Simulation summary

Within hybrid DFT (HSE06), Cs2Ag3Cu3Ge8Si6S24 (#146) is found to have a calculated E_g^dir of 3.13 eV and a calculated band gap including spin-orbit coupling of 3.10 eV.
Ba3Pd2 (R-3) was studied in DFT (r2SCAN), where its modulus of rigidity equals 10 GPa and its Young's modulus equals 27 GPa.
Cs3VSe4 (#62) was studied in hybrid DFT (HSE06), where its calculated E_g^dir equals 2.40 eV and its calculated band gap including spin-orbit coupling equals 2.37 eV.
HgBe2Te3 (Pmn21) was studied in r²SCAN+rVV10, where its calculated E_g^dir equals 1.16 eV.